r²SCAN gives SrNi (Cmcm) a shear modulus of 17.4 GPa, a Young modulus of 44.5 GPa, a lateral contraction ratio ν of 0.28, a crystal density of 4.71 g/cm3, a hydrostatic bulk modulus of 30.4 GPa and a universal anisotropy index (5G_V/GR + KV/KR − 6) of 2.1.
r2SCAN+U predicts that Cs4FeO4 (P21/c) has a shear modulus of 10.0 GPa, a Young modulus of 26.3 GPa, a lateral contraction ratio ν of 0.32, a crystal density of 5.01 g/cm3, a hydrostatic bulk modulus of 22.3 GPa and a universal anisotropy index (5G_V/GR + KV/KR − 6) of 1.1.
r²SCAN gives In1 Nb2 Pd1 (Pmma) a shear modulus of 50.2 GPa, a Young modulus of 136 GPa, a lateral contraction ratio ν of 0.35, a crystal density of 9.51 g/cm3, a hydrostatic bulk modulus of 153 GPa and a universal anisotropy index (5G_V/GR + KV/KR − 6) of 0.38.
r²SCAN gives Ni3Si (trinickel silicide) (P63/mmc) a shear modulus of 78.8 GPa, a Young modulus of 213 GPa, a lateral contraction ratio ν of 0.35, a crystal density of 8.13 g/cm3, a hydrostatic bulk modulus of 239 GPa and a universal anisotropy index (5G_V/GR + KV/KR − 6) of 0.93. In experiments on Ni3Si (Pm-3m), the Young's modulus is 139.3 GPa and the density is 7.91 g/cm³ (X-ray).
r²SCAN predicts that Ta2MoB2 (P4/mbm) has a shear modulus of 217 GPa, a Young modulus of 522 GPa, a lateral contraction ratio ν of 0.20, a crystal density of 13.1 g/cm3, a hydrostatic bulk modulus of 294 GPa and a universal anisotropy index (5G_V/GR + KV/KR − 6) of 0.05.
r²SCAN gives Ca1 F6 Mg1 Sn1 (P312) a shear modulus of 19.7 GPa, a Young modulus of 53.7 GPa, a lateral contraction ratio ν of 0.36, a crystal density of 3.65 g/cm3, a hydrostatic bulk modulus of 59.5 GPa and a universal anisotropy index (5G_V/GR + KV/KR − 6) of 1.4.
r²SCAN predicts that Mg3 Rh4 Sn1 (P4/mmm) has a shear modulus of 82.0 GPa, a Young modulus of 207 GPa, a lateral contraction ratio ν of 0.26, a crystal density of 8.29 g/cm3, a hydrostatic bulk modulus of 146 GPa and a universal anisotropy index (5G_V/GR + KV/KR − 6) of 0.10.
r²SCAN gives Cu1 In1 Lu1 (P-62m) a shear modulus of 48.0 GPa, a Young modulus of 122 GPa, a lateral contraction ratio ν of 0.27, a crystal density of 9.87 g/cm3, a hydrostatic bulk modulus of 89.4 GPa and a universal anisotropy index (5G_V/GR + KV/KR − 6) of 2.3.